Calculated properties

We ran rev-vdW-DF2//r²SCAN+rVV10 on the reaction toluidine → C7H8N* + H* (by C-H scission, on the surface's metal atoms; toluidine = p-toluidine) on TiN (100), bare (A = 1.16 nm² per cell) (remark: r2SCAN+rVV10 missed its lab check on barriers) and found that its activation energy from the adsorbed state is 1.63 eV and its ΔE_TS (vs. separated reactants) is 0.33 eV. When the ligand transfer F* + BCl3 → Cl* + BFCl2, which hands Cl to a top Hf atom (originally bonded to 6 F) on amorphous HfF4 (surface area of 1.39 nm² per cell) is calculated with rev-vdW-DF2//r²SCAN+rVV10 (remark: r2SCAN+rVV10 missed its lab check on barriers; a ligand has nearly transferred in the adsorbed state; a lower path may exist; much of the barrier may be the way back from a partly reacted state; one site of one small amorphous model), the activation barrier relative to the adsorbed state is 0.06 eV. When the reaction Si-F + HBr → Si-Br + HF of one molecule with one Si-F bond in F-doped silicon oxide (SiOF) with 7 at.% F (amorphous Si36F8O68 model) (for the bond with the lowest-energy transition state found) is calculated with rev-vdW-DF2 on r²SCAN+rVV10 geometries (remark: barely checked against measurements; the glass is a bond-switching model; probably about 0.2 eV too low, to judge by coupled cluster on molecules), the activation energy relative to the molecule's lowest-energy state next to the bond is 1.71 eV. We ran rev-vdW-DF2//r²SCAN+rVV10 on the reaction RuO4 → RuO3* + O* (dissociative adsorption) on clean (111) surface of Al (A = 1.10 nm² per surface cell) (remark: r2SCAN+rVV10 missed its lab check on barriers; a higher saddle may lie on the way; a lower path may exist; other bonds change too; the saddle covers only a later part of the step) and found that its activation barrier from the start of the path is 0.76 eV, its relative energy of the transition state (zero = separated reactants) is -8.67 eV and its E_a,rev is 1.56 eV. We ran r²SCAN+rVV10 on the reaction H* + H* → H2(g) (recombinative desorption) at two neighbouring top atoms (Si-H and Ge-H) on hydrogen-passivated silicon (111) surface (A = 1.15 nm² per surface cell) (remark: this method missed its lab check on barriers) and found that its energy barrier is 2.14 eV, its E_b,rev referenced to the adsorbed products is 0.13 eV and its energetic span of the reaction path, desorption included (largest rise from any state to a later one) is 2.14 eV. When the reaction O-H* + MoOCl4 → O-MoOCl3* + HCl on (0001)-oriented 4H-SiC whose topmost Si atoms each carry one OH (A = 0.98 nm² per cell) is calculated with r²SCAN+rVV10 (remark: this method missed its lab check on barriers; a higher saddle may lie on the way; an electron probably moves on adsorption; on the hexagonally stacked one of this polytype's two terraces), the activation energy from the adsorbed state is 1.16 eV. We ran HSE06-D3(BJ)//r²SCAN+rVV10 on the reaction O-Hf(NEtMe)3* + H2O → O-Hf(NEtMe)2(OH)* + HNEtMe (co-reactant's ligand exchange; following O-H* + Hf(NEtMe)4 → O-Hf(NEtMe)3* + HNEtMe; the grafted Hf is bonded to two O of the surface) on hydroxylated m-HfO2(-111) with 2.3 terminal and 2.3 bridging OH groups per nm² (A = 1.31 nm² per surface cell) (remark: r2SCAN+rVV10 missed its lab check on barriers; a higher saddle may lie on the way; the barrier may be largely the molecule's release from another site) and found that its activation barrier relative to the adsorbed state is 1.25 eV, its relative energy of the transition state (zero = separated reactants) is 0.02 eV and its E_b,rev referenced to the adsorbed products is 0.70 eV. We ran optB88-vdW//r²SCAN+rVV10 on the reaction C2H5O* + H2 → EtOH + H* at a full inhibitor layer of ethanol (bound by EtOH + OH* → C2H5O* + H2O; 5.6 per nm²) on native copper oxide modeled as Cu2O(100) with 5.6 bridging OH nm⁻² (A = 1.43 nm² per cell) (remark: r2SCAN+rVV10 missed its lab check on layers' densities and losses) and found that its activation energy from the adsorbed state is 1.26 eV, its ΔE_TS (vs. separated reactants) is 1.20 eV and its overall reaction energy, separated reactants to separated products is 0.46 eV. When the etch step (*Si)SiH2Cl + HCl(g) → *SiH + SiH2Cl2(g) (HCl breaking the last Si-Si back bond) on hydrogen-terminated silicon (111) with one Si-H bond per top-layer atom (simulation cell of 1.15 nm²) is calculated with HSE06-D3(BJ)//r²SCAN+rVV10 (remark: r2SCAN+rVV10 missed its lab check on barriers), the activation barrier relative to the adsorbed reactants is 1.57 eV, the transition state energy E_TS referenced to the free reactants is 1.32 eV and the reverse activation barrier with respect to the adsorbed final state is 2.05 eV. When the reaction O-H* + HfCpCl3 → O-Hf(C5H5)Cl2* + HCl (HfCpCl3 = trichloro(cyclopentadienyl)hafnium) on methylated amorphous SiO2 (a model of SiOCH), with 2.8 Si-CH3 and 1.4 OH per nm² (1.45 nm² cell) is calculated with r²SCAN+rVV10 (remark: this method missed its lab check on barriers; one patch of a glass that a learned potential made; the slab may have a lower form), the activation energy from the adsorbed state is 0.49 eV and the ΔE_TS (vs. separated reactants) is -0.30 eV. When the reaction MoO2Cl* + H2 → MoHO2* + HCl on (0001) face of AlN with NH2 on three quarters of the surface aluminum atoms and NH3 on the remainder, after MoO2Cl2 converts one N-H* site to N-MoO2Cl* with loss of HCl (A = 1.00 nm² per cell) is calculated with optB88-vdW//r²SCAN+rVV10 (remark: not checked against measurements; the polar slab has an unscreened field; the precursor's own reaction is doubtful; the reference surface relaxed to a lower form), the activation energy from the adsorbed state is 1.63 eV, the ΔE_TS (vs. separated reactants) is 1.51 eV, the overall reaction energy, separated reactants to separated products is 1.81 eV and the ΔE_rxn (separated reactants → separated products, surface annealed) is 1.56 eV. We ran ωB97M-V//r²SCAN+rVV10 on the reaction O-H* + MoO2Cl2 → O-MoO2Cl* + HCl (first ligand exchange) on OH-terminated amorphous InGaZnO4 (6.9 OH/nm²) (A = 1.16 nm² per surface cell) (remark: r2SCAN+rVV10 missed its lab check on barriers; one patch of a glass that a learned potential made) and found that its activation barrier relative to the adsorbed state is 0.97 eV, its relative energy of the transition state (zero = separated reactants) is -0.95 eV, its E_b,rev referenced to the adsorbed products is 0.34 eV and its energetic span of the reaction path, desorption included (largest rise from any state to a later one) is 0.97 eV.